Calculated properties

## Cu2ZnSiSe2Te2 (C2), indium substitutional on zinc (In_{Zn}), x_In = 25%
PBEsol results
theoretical energy gap between occupied and unoccupied states: 0.000 eV

## In3PAsSb (Pm), Te substituting for As (site 1 of 2), 1 in 4
HSE06 results
theoretical energy gap between occupied and unoccupied states: 0.000 eV

## Mg2SiO4 (Cmc2_1), rhenium substitutional on magnesium (Re_{Mg}) (4-fold site), 1/12 substitution
HSE06 results
theoretical energy gap between occupied and unoccupied states: 2.183 eV
total spin magnetic moment of the cell: 3 μ_B
maximum spin magnetic moment on a single atom: 1.676 μ_B

## BiVO4 (Pnna), neutral oxygen vacancy (Vac_{O}) (3-fold site), periodic cell with 48 atoms
BEEF-vdW results
theoretical energy gap between occupied and unoccupied states: 0.958 eV

## Cu2CdSnS2Se2 (Fmm2), iodine substitutional on selenium (I_{Se}), 1/8 substitution
PBEsol+D3(BJ) results
theoretical energy gap between occupied and unoccupied states: 0.000 eV

## Bi3Te2S (P-3m1), tin substitutional on bismuth (Sn_{Bi}) (next to 6 Te), 1/18 substitution
r²SCAN+D3(BJ) results
theoretical energy gap between occupied and unoccupied states: 0.000 eV

## Ba2Sr7 (P-31m)
HSE06 results
remark: doubtful
theoretical energy gap between occupied and unoccupied states: 0.017 eV

## ordered Sn0.8Ge0.2Te (C2/m)
PBEsol results
theoretical energy gap between occupied and unoccupied states: 0.049 eV

## CuMoO4-III (P-1), hafnium substitutional on copper (Hf_{Cu}), 1/4 substitution
HSE06 results
remark: not the ground state
theoretical energy gap between occupied and unoccupied states: 0.000 eV
total spin magnetic moment of the cell: 1 μ_B
maximum spin magnetic moment on a single atom: 0.530 μ_B

## CsZn4P3 (P4/mmm), Ba substituting for Cs, 1 in 4
optB88-vdW results
theoretical energy gap between occupied and unoccupied states: 0.000 eV

## Na2ZnO2 (P2_1/c), neutral sodium vacancy (V_{Na}) (site 1 of 2), periodic cell with 40 atoms
DD-RSH-CAM results
theoretical energy gap between occupied and unoccupied states: 2.462 eV
total spin magnetic moment of the cell: 1 μ_B
maximum spin magnetic moment on a single atom: 0.806 μ_B

## K2Ca2SbBi (P4mm), neutral potassium vacancy (V_{K}) (next to 1 Sb), periodic cell with 24 atoms
B1WC results
theoretical energy gap between occupied and unoccupied states: 0.000 eV

## Cu2InGaO4 (Imm2), phosphorus substitutional on oxygen (P_{O}) (site 4 of 4), 1/16 substitution
PBEsol results
theoretical energy gap between occupied and unoccupied states: 0.000 eV

## BaGaSnH (P3m1), As substituting for Sn, 1 in 9
PBEsol results
theoretical energy gap between occupied and unoccupied states: 0.000 eV

## kesterite-type Cu2ZnGeTe4, gallium substitutional on copper (Ga_{Cu}) (site 1 of 2), 1/10 substitution
r2SCAN results
theoretical energy gap between occupied and unoccupied states: 0.000 eV

## orthorhombic GeSe, rhodium substitutional on germanium (Rh_{Ge}), 1/16 substitution
HSEsol results
theoretical energy gap between occupied and unoccupied states: 0.702 eV
total spin magnetic moment of the cell: 1 μ_B
maximum spin magnetic moment on a single atom: 0.560 μ_B

## CaCoS2O8 (C2/m), neutral oxygen vacancy (V_{O}) (site 2 of 3), periodic cell with 36 atoms
PBEsol results
theoretical energy gap between occupied and unoccupied states: 0.375 eV

## Na3FeF6 (P21/c), neutral Fe vacancy, 40-atom cell
PBEsol results
theoretical energy gap between occupied and unoccupied states: 0.166 eV

## monoclinic AlNbO4, gold substitutional on niobium (Au_{Nb}), 1/6 substitution
AM05 results
theoretical energy gap between occupied and unoccupied states: 0.977 eV

## CsIn3 (F222), neutral indium vacancy (V_{In}) (6-fold site), periodic cell with 24 atoms
HSE06 results
remark: doubtful: a label or description may not fit the structure that was computed
theoretical energy gap between occupied and unoccupied states: 0.000 eV

## Ga7P3As2Sb2 (Cm), germanium substitutional on phosphorus (Ge_{P}) (site 1 of 3), 1/9 substitution
r2SCAN results
theoretical energy gap between occupied and unoccupied states: 0.000 eV

## M′-type SmTaO4
HSE06 results
theoretical energy gap between occupied and unoccupied states: 4.431 eV
maximum spin magnetic moment on a single atom: 4.894 μ_B

## Hf2Co12Si7 (P-6), neutral hafnium vacancy (V_{Hf}) (18-fold site), periodic cell with 42 atoms
r2SCAN results
remark: doubtful: the moment doesn't fit the electron count, so bands are partly filled on this k-mesh
theoretical energy gap between occupied and unoccupied states: 0.000 eV

## SrGe2 (Pnma), neutral Sr vacancy (11-fold site), 24-atom cell
TM results
theoretical energy gap between occupied and unoccupied states: 0.172 eV